First-principles data

When O on As's site in Be2Ge2As3P in C2 (site 4c at 0.25 0.24 0.22) is calculated with r2SCAN with HSE06 band edges, the number of unpaired spins in charge state 0 is 1, the number of unpaired spins in charge state -1 is 0.00 and the number of unpaired spins in charge state -2 is 1. When a native vanadium interstitial in IrV3O9 in No. 15 is calculated with r2SCAN with HSE06 band edges, the number of unpaired spins in charge state 0 is 3.